DFT results

Ba2Ag2SO3 in Fmmm / HSEsol (remark: doubtful: the cell and its end members may not have kept one structure) / formation energy referenced to the P4/mmm phases of BaAgO2 and BaAgS2 140.2 meV/atom